Calculated properties

Crystal, Symmetry, System, Functional, Remark, Result
hafnium lead carbide (Hf2PbC), P63/mmc, structure optimized with r2SCAN, LAK, -, G/A (ballistic) across (0001) 0.259 ×10¹⁵ S/m²; G/A (ballistic) across (10-10) 0.675 ×10¹⁵ S/m²; G/A (ballistic) across (11-20) 0.680 ×10¹⁵ S/m²; G/A (ballistic) across (10-11) 0.667 ×10¹⁵ S/m²
gas-phase reaction VCl3(NMe2) → VCl3 + NMe2, -, -, a collision-limit estimate on PBE0-D3(BJ), not checked against measurements, log10 of the upper limit to the high-pressure-limit rate constant (s⁻¹) at 200 °C -9.0; log10 of the upper limit to the high-pressure-limit rate constant (s⁻¹) at 300 °C -4.1; log10 of the upper limit to the high-pressure-limit rate constant (s⁻¹) at 400 °C -0.7
"bare Si0.5Ge0.5(100), with buckled dimers (p(2×2))", -, "reaction Ge2H6 → GeH2(GeH3)* + H*, 1.22 nm² cell, gas at 10 Pa", transition-state theory on optB88-vdW//r2SCAN+rVV10, "r2SCAN+rVV10 missed its lab check on sticking probabilities; a lower path may exist; one random arrangement of the alloy; the product can fall back, so it assumes a further step that takes 1 s", "log10 of the net rate per site in s⁻¹ at 150 °C, ignoring competing reactions 4.0; log10 of the net rate per site in s⁻¹ at 250 °C, ignoring competing reactions 3.3; log10 of the net rate per site in s⁻¹ at 350 °C, ignoring competing reactions 2.0; log10 of the net rate per site in s⁻¹ at 450 °C, ignoring competing reactions 0.1"
interstitial H near the interface of amorphous SiO2 on amorphous InGaZnO4, -, "4.1 Å into the amorphous SiO2 from interface 2, bonded to 1 O at charge +1, bonded to 1 Si at charge -1", HSE06, one site in one model; a metastable level; not converged with the cell's size; this method missed its lab check; includes rebonding, "1D configuration coordinate offset ΔQ, charge states 0/-1 16.2 amu^½ Å"
clean AlN(10-10), -, "reaction GaCl(g) → GaCl* (adsorption of a growth species), 1.23 nm² cell", rev-vdW-DF2//r2SCAN+rVV10, not checked against measurements, adsorption energy E_ads (negative if bound) -2.41 eV
reduced-density amorphous InGaZnO4 (ρ = 5.24 g cm⁻³), -, "H atom (of a hydroxyl; nearest O at 0.997 and 1.67 Å; its O has In at 2.27 Å (which has 5 O), In at 2.31 Å (6 O), In at 2.31 Å (5 O)) at interstitial H (charge -1; as a hydroxyl; nearest metals In at 2.6 Å, In at 2.6 Å, Ga at 2.7 Å, Ga at 2.8 Å and In at 2.8 Å)", r²SCAN, "such values missed their lab check, which had only other elements; a learned potential made the glass; metals trap two of the electrons, and in HSE06 such forms are almost never as stable as charge +1", ²H NMR quadrupolar coupling parameter C_Q 0.201 MHz; asymmetry η_Q of the quadrupole coupling tensor 0.03
oxygen vacancy (V_O) in amorphous gallium zinc oxide with Ga:Zn = 1:2, -, "156-atom cell, configuration 5", HISS + transition-state theory with r2SCAN prefactors, a learned potential made the glass; not checked against measurements, "base-10 logarithm of the defect diffusivity in cm²/s at 100 °C, Fermi energy at the conduction band edge, with trapping at charge 0 -35.0; base-10 logarithm of the defect diffusivity in cm²/s at 200 °C, Fermi energy at the conduction band edge, with trapping at charge 0 -27.5; base-10 logarithm of the defect diffusivity in cm²/s at 300 °C, Fermi energy at the conduction band edge, with trapping at charge 0 -22.5; base-10 logarithm of the defect diffusivity in cm²/s at 400 °C, Fermi energy at the conduction band edge, with trapping at charge 0 -19.1"
monoclinic hafnium(IV) oxide, -, "Al replacing Hf, charge 0, spin 1/2, about C1 symmetry, nucleus: O with 1 Al at 1.93 Å and 2 Hf at 2.02 to 2.04 Å, 2.66 Å from the atom with the most spin", HSE06, "a lower, rearranged state exists", isotropic ¹⁷O hyperfine constant A_iso -2.34 MHz; ¹⁷O axial hyperfine parameter b with A∥ = a + 2b -3.99 MHz; oxygen-17 quadrupole coupling constant (QCC) -0.66 MHz; asymmetry of the EFG tensor 0.28; local spin population from Voronoi analysis 0.020 electrons; integrated p spin density inside the atomic PAW sphere 0.019 electrons
diamond cubic elemental silicon, -, B in an interstitial position, DD-RSH-CAM, the guest may have taken a host atom's site, d_NN(B–Si) at q = +1 2.05 Å
BaIr2Si2, P21/c, "r²SCAN geometry, b < c < a setting", r2SCAN with spin–orbit coupling, -, "ρλ product (constant mean free path, from the direction-averaged conductivity) 40.0 ×10⁻¹⁶ Ω m²"
α-Al2O3, R-3c, "interstitial Cu, charge 0, spin 1/2, about C1 symmetry, nucleus: O with 4 Al at 1.85 to 2.02 Å, 1.85 Å from the atom with the most spin", r2SCAN on HSE06 geometries, this charge is never the stable one; in a test radical the isotropic part was over 25% off the all-electron value, isotropic ¹⁷O hyperfine constant A_iso -27.1 MHz; ¹⁷O axial hyperfine parameter b with A∥ = a + 2b -1.82 MHz
amorphous SiO2 with 4.1 OH/nm², -, "band of the Si-O stretch of OH bonded to Si (mixed with the motion of the slab's own bonds; one mode per cell) at the reacting site after the step O-H* + SiMe3Cl → O-SiMe2Cl* + CH4, computational cell 1.5 nm² in area", r2SCAN+rVV10, "one small patch, and a learned potential made the glass; the product may have lower forms; less sure, as it couples to atoms that were held", band composition (share of the assigned motion) 75 %
gas-phase reaction BiH2Cl → BiH + HCl, -, -, CCSD(T)//ωB97M-V, not checked against measurements; the products need a change of spin, single-step enthalpy barrier at 298 K 141.4 kJ mol⁻¹
beta-gallium sesquioxide, -, "Ta in an interstitial position, μ_i = μ_i(pure element) for every species", HSE06, a lower state may be missing; a hybrid suits this metal reservoir poorly; not checked against measurements, formation energy E_f of the defect with charge +3 for a Fermi level at the top of the valence band -6.34 eV
amorphous In-Ga-Zn oxide (In:Ga:Zn = 3:1:2), -, "O atom (bonded to 1 In, 1 Ga and 2 Zn; 3.65 Å from the defect) at interstitial H (charge -1; as a hydroxyl; nearest metals Ga at 2.3 Å, In at 2.7 Å, In at 2.7 Å, Zn at 3.1 Å and In at 3.2 Å)", HSE06 on r2SCAN geometries, "such values missed their lab check; a learned potential made the glass; metals trap two of the electrons, and in HSE06 such forms are almost never as stable as charge +1; includes a lasting rearrangement of the glass", ¹⁷O quadrupole coupling constant (C_Q) 2.35 MHz
(111) surface of CdF2, -, "reaction Cd* + F* + SiCl4(g) → CdCl* + SiFCl3(g) at a top Cd atom (originally bonded to 7 F), periodic surface cell, 1.50 nm² in area", HSE06-D3(BJ)//r2SCAN+rVV10, not checked against measurements, reaction energy ΔE for taking up the ligand -1.34 eV
a-In–Ga–Zn–O with cation ratio In:Ga:Zn = 5:1:3, -, "O atom (neighbours Ga at 1.95 Å (which has 4 O), In at 2.10 Å (6 O), In at 2.12 Å (6 O); 3.27 Å from the defect) at an O vacancy (charge 0; the missing O was bonded to 1 Ga and 2 Zn; nearest metals Ga at 1.6 Å, Zn at 1.7 Å, Zn at 1.7 Å, Zn at 3.0 Å and Zn at 3.2 Å), 1 eV line broadening, absolute energy scale set by the measured peak of ZnO", r2SCAN with a full core hole, such values missed their lab check; a learned potential made the glass, "photon energy at which the O K-edge absorption cross section first reaches 0.25 Mb 531.63 eV; intensity-weighted mean energy of the O K-edge absorption (528–548 eV) 538.59 eV; E_peak (O K-edge XAS, peak 1 of 3) 533.1 eV; O K-edge absorption peak energy (2nd of 3 peaks) 538.1 eV; O K-edge absorption peak energy (3rd of 3 peaks) 545.5 eV"
N_O in amorphous In-Ga-Zn-O (In:Ga:Zn = 4:1:1), -, "O site, original bond lengths 1.82 Å (Ga), 2.11 Å (In), 2.17 Å (In)", DD-PBE0, "a learned potential made the glass; not checked against measurements, and a related check on crystals missed; a single hole may be bound too weakly; one site in one model", (0/+) level's depth below the conduction band minimum 1.16 eV; (−/0) level's depth below the conduction band minimum 0.65 eV; (0/+) level relative to the valence band maximum 1.82 eV; (−/0) level relative to the valence band maximum 2.32 eV
amorphous La2O3 on amorphous SiO2, -, mean line of the regular Si atoms inside the amorphous SiO2 in a stack, PBEsol ΔSCF on HSE06 geometries, one small model of the interface, "XPS binding energy of Si 2p from the valence-band edge of amorphous La2O3, with single-line calibration to experiment 102.22 eV"
gas-phase dissociative ionization e⁻ + In(iPr)2 → In(iPr) + iPr⁺ + 2 e⁻, -, -, ωB97M-V//ωB97X-D3(BJ), not checked against measurements, "E_th (thermochemical, 0 K) 8.01 eV"
HF-aided reaction of Si(NH2)3-NH2 (SiN cluster model) with liquid water to break the Si-N bond, -, "3 additional explicit H₂O, etchant at 1 mol L⁻¹, associative reaction path", ωB97M-V/C-PCM//B3LYP-D4, this method missed its lab check; ωB97M-V's Si-N barriers are far below those from measured etch rates, ΔG‡ at 25 °C (maximum rise in G from the reactants or any prior on- or off-path minimum) 69.2 kJ mol⁻¹; common logarithm of the transition-state theory (TST) rate per bond per second in 1 molar etchant at 25 °C 0.7
inward diffusion of H at the Nb(110) surface, -, "1.6 H atoms/nm², from its most stable site on the surface to that up to 2.15 Å deep, no tunneling", r2SCAN+rVV10 + harmonic transition-state theory on rescaled rev-vdW-DF2 geometries and vibrations, -, log10 of the rate coefficient in 1/s at 200 °C 3.0; log10 of the rate coefficient in 1/s at 300 °C 4.8; log10 of the rate coefficient in 1/s at 400 °C 6.1
the aqueous cleavage of the Si-N bond of SiF3-N(SiH3)2 (a cluster model of silicon nitride) by NH2O⁻, -, "3 further explicit waters, etchant at 1 mol/L, associative path", PBE0-D3(BJ)/SMD//B3LYP-D4, "this method missed its lab check; the change with temperature is unreliable; rough, as its top isn't a saddle; ωB97M-V's Si-N barriers are far below those from measured etch rates", common logarithm of the transition-state theory (TST) rate per bond per second in 1 molar etchant at 80 °C -30.6
the gas-phase dissociation HfCl2(NEt2) → HfCl2 + NEt2, -, -, B2GP-PLYP-D3(BJ)//ωB97X-D3(BJ), not checked against measurements; spin-contaminated, bond dissociation energy D_0 4.21 eV
the gas-phase reaction TiHF3 → TiF2 + HF, -, -, ωB97M-V//PBE0-D3(BJ), not checked against measurements, reaction enthalpy at 298 K 277.5 kJ mol⁻¹; Gibbs free energy of reaction at 298 K and 1 bar 232 kJ mol⁻¹; Gibbs free energy of reaction at 500 K and 1 bar 201 kJ mol⁻¹; Gibbs free energy of reaction at 700 K and 1 bar 171 kJ mol⁻¹
clean Mo(110), -, "reaction NMe3 → C3H8N* + H* (by C-H scission; NMe3 = trimethylamine), 1.12 nm² of surface per supercell", optB88-vdW//r2SCAN+rVV10, r2SCAN+rVV10 missed its lab check on barriers, energy barrier with respect to the adsorbed state 0.67 eV; energy of the transition state with respect to the separated reactants -0.56 eV
vacuum-separated ZrO2 (-101) slab containing 5 cation layers and constructed from the monoclinic structure (space group P21/c), -, pristine surface, r2SCAN+rVV10, not checked against measurements, "surface stress along the 5.23 Å cell edge (tensile positive) -3.05 N/m; surface stress f_⊥ (perpendicular to the 5.23 Å cell edge, positive for tension) 1.29 N/m; magnitude of the surface stress f_xy (x along the 5.23 Å cell edge) 0.17 N/m"
the gas-phase dissociative ionization e⁻ + Ir(PMe3) → Ir⁺ + PMe3 + 2 e⁻, -, -, B2GP-PLYP-D3(BJ)//ωB97X-D3(BJ), not checked against measurements; a ground state's spin is unsure, "E_th (thermochemical, 0 K) 11.83 eV"
elemental ruthenium (Ru), P63/mmc, "step along [-12-10] (that of faces tilted towards (0001)) on the (10-11) surface, one-layer step derived from non-reconstructed vicinal (20-23), 10.8 Å terraces capped by a narrowly spaced plane pair, energetically preferred edge termination at the PBEsol level, its lowest-coordination site being Ru with 7 nearest neighbors", r2SCAN+rVV10 on rescaled PBEsol geometries, such dipoles came out smaller than the few measured ones, dipole moment per step-edge period μ_step (positive for a work function decrease) 0.182 D
oxygen vacancy (V_O) in amorphous indium gallium oxide with In:Ga = 1:1, -, "180-atom cell, configuration 1", r²SCAN, a learned potential made the glass; not checked against measurements, "mean relative energy of all O-site configurations, each locally relaxed only, vs. the lowest-energy structure found, charge +2 1.76 eV; width (σ) of the energy distribution over all O sites, q = +2, each only locally relaxed 0.76 eV"
"(Gd, Nb) co-doped monoclinic HfO2 (P21/c) with 12.5% Gd and 12.5% Nb on the cation sites", -, "zero external stress, random alloy modelled by one Hf24Gd4Nb4O64 SQS", r2SCAN+rVV10, not checked against measurements, "pseudocubic lattice parameter, shortest axis 5.114 Å; intermediate edge length of the pseudocubic cell 5.228 Å; longest pseudocubic axis 5.269 Å"
gaseous Ga(allyl)3⁺, -, "doublet, cation of: tris(allyl)gallium", ωB97X-D3(BJ), -, stockholder (Hirshfeld) charge on Ga 0.53 e; least positive Hirshfeld charge on one allyl ligand 0.06 e; most positive Hirshfeld charge on one allyl ligand 0.34 e; unpaired spin population on gallium from Hirshfeld analysis 0.07; lowest Hirshfeld spin population on one allyl ligand 0.03; highest Hirshfeld spin population on one allyl ligand 0.73